NaHCl2 in Pnnm, #58
functional: GGA-PBEsol
hole effective mass (harmonic mean over directions): 1.360 m₀